Calculated properties

At the TASK level, TaS2H in R3m, No. 160 shows a calculated E_g (direct) of 2.995 eV.
According to r²SCAN+D3(BJ), KAgF5 in C2/m has a volume per atom of 14.3 Å³ per atom.
At the HSE06 level, the (10-10) surface of YNb2B6 in P6/mmm (14.1 Å film) shows an electronic density of states near the Fermi level (within about 0.2 eV) of 0.171 states/eV per atom.
At the LDA level, In6GaSb7 in C2/m shows an electronic density of states near the Fermi level (within about 0.4 eV) of 0.591 states/eV per atom.
At the PBEsol level, the (11-20) facet of GaAl5 in P-6m2, No. 187 (8.5 Å thin film) shows a work function of 4.06 eV.
According to HSEsol, a film with its surfaces parallel to the (001) planes of CrAl2 (thickness ~12 Å, Ga replacing the outermost Al atoms) has a net magnetic moment μ of 1.14 Bohr magnetons per atom.
According to PET-OMAD-S (machine-learned potential), the (101) facet of Mg5IrPd4 in P4/mmm, No. 123 (9.3 Å thin film) has a specific surface energy of 1.68 J/m².
According to HSE06, the (101) surface of ScTi2Ga4 in I4/mmm (4.2 Å film) has a work function of 4.36 eV.
At the r²SCAN+D3(BJ) level, MoWS2Se2 in P2/m, No. 10 shows a volume per atom of 19.2 Å³ per atom.
According to r2SCAN, Ba2IrAuGe in P4/nmm, No. 129 (remark: doubtful: it includes the strain energy of another functional's geometry) has an E_f of -0.67 eV/atom.
At the r2SCAN level, a neutral Cr vacancy defect in CrPt6Au in P4/mmm, No. 123 (supercell size: 32 atoms) shows a mean radial displacement of the defect's first coordination shell (positive outward) of -0.031 angstrom and a maximum atomic displacement in the host lattice of 0.056 angstrom.
According to r2SCAN, La2Pt8P in Cm, No. 8 has an electronic density of states near the Fermi level (within about 0.4 eV) of 0.425 states/eV per atom.
At the SCAN level, a Cl-on-N substitution (site 2 of 3) in Hf3Zr4N7 in R3, No. 146 (site fraction 1/14) (remark: doubtful: it includes the strain energy of another functional's geometry) shows a ΔE_sub of 4.44 eV.
According to LDA, the (010) facet of RuIrO4 in Cmmm, No. 65 (6.3 Å thin film) has an electronic density of states near the Fermi level (within about 0.2 eV) of 0.604 states/eV per atom.
At the SevenNet-0 (machine-learned potential) level, a Fe-on-Mo substitution (site 2 of 4) in W3Mo5 in P4mm, No. 99 (site fraction 1/20) shows a ΔE_sub of 0.25 eV.
According to PBEsol, Sc2Co3Ga in P63/mmc, No. 194 (remark: doubtful: it relaxed to a cell whose proportions differ from the given one's by over 8%) has a lowest ω_opt(Γ) (< 0 if imaginary) of 94.40 cm^-1.
According to PET-OMAD-S (machine-learned potential), Sr4AlGaTe8 in Pm has a volume per atom of 32.3 Å³ per atom.
According to GW (G0W0 from PBEsol), a neutral Si-on-Hf antisite defect in HfSi2O6 in C2/c, No. 15 (supercell size: 36 atoms) has a calculated widest band gap in the vicinity of the Fermi level of 7.532 eV and a calculated electronic gap between occupied and empty levels of 7.532 eV.
At the PBEsol level, a neutral Co-on-Hf antisite defect in HfCo2 in Fd-3m, No. 227 (Hf-rich case, periodic cell with 24 atoms) (remark: doubtful: the cells may differ in a second way, such as a distortion that only some of them made, so their differences needn't come from the stated change) shows a formation energy of 1.88 eV.
At the r2SCAN level, a film with its surfaces parallel to the (010) planes of Co2Pt2NiAl (roughly 7 angstroms thick, using the ordered phase's crystallographic axes, outermost aluminum atoms replaced by copper) shows a net magnetic moment μ of 0.85 Bohr magnetons per atom.
At the r2SCAN level, the (110) facet of CrNi5Zn4 in P4/mmm, No. 123 (7.3 Å thin film) shows a specific surface energy of 2.03 J/m².
According to PBEsol, a neutral Co vacancy (next to 8 Co and 4 Cu) in Co5NiCu2 in Pmm2 (32-atom cell, from the pure elements) has a formation energy of 1.62 eV.
At the rMS-RPBEl level, a S-on-I substitution in a sheet of Au2BrI (site fraction 1/9) (remark: doubtful) shows an ionisation energy of 4.71 eV.
According to PBEsol, the (10-10) facet of Y3PdZn3Ge2 in P-62m, No. 189 (11.8 Å thin film) has a work function of 3.11 eV.